Simulation summary

TaMoS4 in Pc; HSE06+D3(BJ); DOS within ~0.4 eV of E_F: 0.336 states/eV per atom
CrTi2Ge2 in P4/mbm; HSE12; DOS within ~0.4 eV of E_F: 0.267 states/eV per atom
Nb3N2 in R-3c; HSE12s; DOS within ~0.4 eV of E_F: 0.368 states/eV per atom
ZrSnS2Se2 in Cm, Bi_Sn (5-fold site), on 1 of 4 sublattice sites; DFT (PBEsol); DOS within ~0.4 eV of E_F: 0.251 states/eV per atom
Ti4Fe3Pd in P4/mmm; r2SCAN meta-GGA (remark: doubtful); DOS within ~0.4 eV of E_F: 0.727 states/eV per atom; spin polarization around the Fermi energy: -7.01 %; largest single-site spin moment (m_max): 1.999 Bohr magnetons
Sr3Au2In7 in C2/m; r2SCAN meta-GGA; DOS within ~0.4 eV of E_F: 0.408 states/eV per atom
Ba2Mg3Si4 in C2/m, Al_Mg (site 2 of 3), dopant: Al, 8.33%; r2SCAN meta-GGA; DOS within ~0.4 eV of E_F: 0.277 states/eV per atom
Zr4IrPt7Ag4 in Immm, middle dopant–dopant configuration; HSEsol; DOS within ~0.4 eV of E_F: 0.308 states/eV per atom